Calculated properties

| Compound | Symmetry | Method | Result | experiment |
|---|---|---|---|---|
| La3MoO7 | No. 19 | r2SCAN+U | calculated smallest direct gap 1.81 eV | - |
| LiGaO2 | No. 164 | r2SCAN+rVV10 | calculated smallest direct gap 3.66 eV | LiGaO2 (Pna21): band gap 5.2 eV |
| AlSi2C2N | No. 186 | HSE06 | calculated smallest direct gap 5.37 eV | - |
| Bi4Ru3O12 | No. 220 | HSE06 | calculated smallest direct gap 1.69 eV; calculated band gap in the presence of spin-orbit coupling 1.46 eV | - |